First-principles data

## In2Al2P3As (Cm), Se substituting for As, 1 in 4
hybrid DFT (HSE06) results
calculated max. energy gap near E_F: 1.885 eV
calculated gap between the highest occupied and lowest unoccupied levels: 0.000 eV

## SrAu2Ga (P63/mmc), (10-10) surface, 11.7 Å film
MS-PBEl results
remark: doubtful: it includes the strain energy of another functional's geometry
surface energy: 1.01 J/m²

## (11-20)-oriented BiPbCsCl6 surface (No. 149), thickness t = 3.7 Å
PBEsol+D3(BJ) results
remark: doubtful: it includes the strain energy of another functional's geometry
surface energy: 0.28 J/m²

## (110)-oriented Heusler SnPd2Y surface, thickness t = 7.1 Å
DFT (r2SCAN) results
average nearest-neighbor distance ⟨d_NN⟩: 2.820 angstrom
vertical distance between the film's topmost and bottommost nuclei: 4.959 angstrom
minimum atomic pair distance r_min: 2.758 angstrom